Task: estimate the DFT-PBEsol result for As on Zn's site in wurtzite ZnO (P63mc) (charge +3).
Answer: smallest eigenvalue of the on-site force-constant matrix of As 38.4 eV/Å², middle eigenvalue of the on-site force-constant matrix of As 40.5 eV/Å² and on-site IFC of As (stiffest axis) 40.5 eV/Å²

Task: estimate the DFT (r2SCAN) result for the point defect As_{P} in zinc-blende BP (F-43m, #216) (charge state q = 0).
Answer: diagonal element of the isotropic on-site force-constant matrix of As 22.6 eV/Å²

Task: estimate the DFT-PBEsol result for the point defect As_{N} in beta-Si3N4 (P63/m, #176) (site N 6h, charge 0, relaxed off-site As) (remark: its small supercell probably lowers the symmetry).
Answer: smallest eigenvalue of the on-site force-constant matrix of As 9.6 eV/Å², middle eigenvalue of the on-site force-constant matrix of As 20.2 eV/Å² and on-site IFC of As (stiffest axis) 30.9 eV/Å²